r2SCAN+rVV10 gives the (140) TlGeTe2 surface [P21/c] (remark: may be polar) a surface energy σ of 0.29 J/m². r2SCAN meta-GGA predicts that AlCo8Mn4Si3 [Pm-3m] has a compression modulus of 229 GPa. Meep, on r2SCAN gives GaPtCa [Pnma] a wire grid polarizer contrast ratio at 365 nm of 23.1 dB and a wire-grid transmittance T at λ = 365 nm of 65 %. r2SCAN meta-GGA gives Y2ZnS [Cmcm] an rms Fermi velocity of 3.96 10⁵ m/s, an ω_p,a of 3.47 eV, a plasma energy along the b direction of 2.42 eV and a plasma frequency along the c axis of 3.77 eV. Experiment gives CaSn3 (Pm-3m) a density of 6.01 g/cm³ (273 K). DFT-LDA predicts that CaSn3 [Pm-3m] has a D_calc of 6.62 g/cm^3, a decomposition energy (negative if stable) of -50 meV per atom and a DOS at the Fermi level of 0.24 per eV per atom. r2SCAN meta-GGA predicts that Ga2PtIr2TaHf2Li3Si [Cm] has a compression modulus of 170 GPa. r2SCAN+U gives CdZnNi2Pt2O8 [C2221] a D_calc of 8.35 g/cm^3 and a decomposition energy (negative if stable) of 9 meV per atom. r2SCAN meta-GGA gives Rh6Zr2B [Fm-3m] a compression modulus of 237 GPa. r2SCAN meta-GGA predicts that the (201) surface of Ba4Pb3Ti4Nb4O24 [P-42m] has a surface energy σ of 1.02 J/m². r2SCAN meta-GGA predicts that the (210) surface of Ca6Pb2ON [Fm-3m] has a surface energy σ of 1.01 J/m². r2SCAN+U gives WScO4 [Cmmm] a D_calc of 6.93 g/cm^3 and a decomposition energy (negative if stable) of -14 meV per atom. G₀W₀@r2SCAN, with spin-orbit coupling where it matters, averaged at 300 K, over all directions predicts that Li4CdP2 [Cc] has a mean G₀W₀ electron effective mass of 0.39 m0. Measurements on Tl3AsSe3 (hexagonal, R3m) find a thermal conductivity of 0.35 W/(m K) (single crystal, 300 K). r2SCAN+rVV10 gives Tl3AsSe3 [P213] (temperature: 300) a lattice thermal conductivity κ_L in the c direction at 300 K from the phonon BTE with the r2SCAN functional of 0.30 W m-1 K-1. r2SCAN meta-GGA predicts that V5Ti2C4N3 [R-3m] (spin-orbit: if heavy) has a ρ(300 K) for 8 nm × 8 nm wire (r2SCAN, SOC-corrected where applicable) of 89.7 μΩ cm. r2SCAN meta-GGA gives Ta3C2H [R3m] a magnetization M of 0.00 μB per atom. r2SCAN meta-GGA gives Ti3P2Se [P63/mmc] a compression modulus of 129 GPa. r2SCAN+U gives Mn2HF3 [P2/m] a D_calc of 3.75 g/cm^3 and a decomposition energy (negative if stable) of 31 meV per atom. HSE06 hybrid DFT predicts that Cu3Au3Sn4Si6P12 [R3m] has a theoretical E_g (direct) of 0.42 eV, a D_calc of 5.62 g/cm^3 and a decomposition energy (negative if stable) of 42 meV per atom. r2SCAN+rVV10 gives ordered Hg0.5Cd0.5Te [I-42d] a magnetization M of 0.00 μB per atom. Measurements on Al2Ca (Fd-3m) find a density of 2.405 g/cm³ (X-ray density). r2SCAN meta-GGA gives cubic Laves phase Al2Ca a D_calc of 2.46 g/cm^3, a decomposition energy (negative if stable) of -27 meV per atom and a DOS at the Fermi level of 0.42 per eV per atom. Ziman's formula (on r2SCAN's electron-phonon coupling, with PBEsol's spin-orbit correction) predicts that MoTaTiScC4 [P63mc] (spin-orbit: if heavy) has a relative temperature coefficient of the electron-phonon resistivity, d(ln ρ)/dT, at 300 K of 0.483 % per K. perturbation theory (r2SCAN) predicts that CdGe6Te7 [R3] (temperature: 600, bands: hse06, carriers: holes, doping: 19) has an ion-clamped dielectric constant passed to AMSET of 34.5. r2SCAN+rVV10 gives the (100) Nb2MgO4 surface [Pnnm] a surface energy σ of 1.70 J/m². r2SCAN meta-GGA gives MgCsBr3 [Pm-3m] a magnetization M of 0.00 μB per atom. Measurements on HfB2 (P6/mmm) find a density of 11.2 g/cm³ (AlB2 type, X-ray density) and a cohesive energy of 7.24 eV per atom (hexagonal, atomization energy from thermochemical data at 298 K). r2SCAN meta-GGA predicts that AlB2-type HfB2 [P6/mmm] has a D_calc of 11.21 g/cm^3, a decomposition energy (negative if stable) of -271 meV per atom, an atomization energy per atom of 7.32 eV/atom and a DOS at the Fermi level of 0.09 per eV per atom. rev-vdW-DF2 gives Bi2InRh3 [P6/mmm] a magnetization M of 0.00 μB per atom. When ZrSiO4 (amorphous) is measured, the band gap is 6.0 eV. HSE06 hybrid DFT predicts that reidite (ZrSiO4) has a theoretical E_g (direct) of 6.08 eV and a theoretical band gap in the presence of spin-orbit coupling of 5.97 eV. r2SCAN+rVV10 predicts that CsOF8P [P21/c] has a magnetization M of 0.00 μB per atom. HSE06 hybrid DFT predicts that CsHgSb [I4/mmm] has a theoretical band-gap energy of 0.73 eV. r2SCAN meta-GGA gives RuZnO4 [P2/c] a compression modulus of 162 GPa. r2SCAN meta-GGA predicts that CuB4As3S2 [I-4m2] has a magnetization M of 0.00 μB per atom. HSE06 hybrid DFT gives Al4Co2O9 [P-3c1] a theoretical band-gap energy of 4.57 eV.